{"compound": "Cd5Hg2ZnS8", "space_group": "Cm", "system": "neutral Cd vacancy (site 3 of 5), 48-atom cell", "method": "mBEEF", "remark": "doubtful: the moment doesn't fit the electron count, so bands are partly filled on this k-mesh", "net spin moment of the cell [μB]": 1.033, "largest spin moment on one atom [μB]": 0.186}